Crystal; Symmetry; Case; Functional; Result
Ge7Si5; R3; -; GFN1-xTB (tight binding); "elastic constant C13 40.55 GPa; elastic constant C33 143.9 GPa; elastic constant C44 29.10 GPa; Poisson's ratio (Hill average) 0.286; Vickers hardness (empirical estimate) 5.627 GPa"
TiMoN2; P-6m2; Sb substituting for Mo, 11.1% Sb; DFT (PBE); density of states within about 0.4 eV of the Fermi level 0.352 states/eV per atom